Simulation summary

r2SCAN predicts that InCu₄Lu (P6₃mc, no. 186) has a bulk modulus K of 121 GPa.
r2SCAN gives the CdSrSi₂P₄(121) surface (I-4, no. 82) a surface energy per unit area of 0.6 J/m^2.
HSE06 predicts that USrBa₂O₆ (P2₁/c, no. 14) (carriers: electrons) (remark: or more) has a smallest principal electron effective mass (HSE06) of 50 m0 and a largest principal electron effective mass (HSE06) of 50 m0.
r2SCAN gives AgCdInS3 (Cm) a r2SCAN high-frequency relative permittivity of 6.39.
r2SCAN gives K₂AsS₃ (P2₁/c, no. 14) a net spin moment of 0.0 Bohr magnetons per atom.
r2SCAN gives the Au₅Cu₄(411) surface (I4/mmm, no. 139) a surface energy per unit area of 1.1 J/m^2.
HSE06 predicts that Ga₂Ca₃P₄ (C2/c, no. 15) has an average volume per atom of 22 Å³ per atom.
Boltzmann equation in r2SCAN+U+rVV10, with Zr's mass set to 178.5 predicts that ZrVCl6 (P-31c) (temperature: 300, mass of: Zr, mass: 178.5) (remark: without scattering by spins) has a κ_lat,b(300 K) from r²SCAN+U BTE calculations with the mass of one atomic species changed of 2.46 W/(m K) and a c-axis lattice thermal conductivity at 300 K from the Boltzmann transport equation in r2SCAN+U with the atomic mass of one element modified of 0.66 W/(m K).
r2SCAN gives Ga₂Ir₂Ba (Fddd, no. 70) a formation energy per atom of -0.6 eV atom⁻¹.
r2SCAN+rVV10 gives Cs₃Te₂Se₂ (P-1, no. 2) a bulk modulus K of 13 GPa.
AMSET, without screening, in r2SCAN with spin-orbit coupling gives SnSr₂ (Pnma, no. 62) (temperature: 900, carriers: electrons, doping: 19) an AMSET electron drift mobility at T = 900 K of 26 cm²/(V s), a Seebeck coefficient calculated with AMSET at 900 K and an electron concentration of 10¹⁹ cm⁻³ of -339 μV K⁻¹ and a maximum n-type power factor at 900 K (AMSET) of 12.6 μW/(cm K²).
Slack's formula on r2SCAN+D3's elastic constants gives Sb₄S₃ (Pnma, no. 62) a κ_lat at 300 K from Slack's equation of 0.3 W/(m K).
r2SCAN gives Nb₂TiZnO₈ (P2, no. 3) a bulk modulus K of 175 GPa.
r2SCAN+U gives CrAlZnO₄ (P4₁22, no. 91) an average volume per atom of 10 Å³ per atom.
r2SCAN predicts that the In₂Pd(211) surface (Fm-3m, no. 225) has a work function φ of 4.0 eV.
r2SCAN gives the Al₃Ta₅C(10-10) surface (P6₃/mcm, no. 193) a surface energy per unit area of 2.4 J/m^2.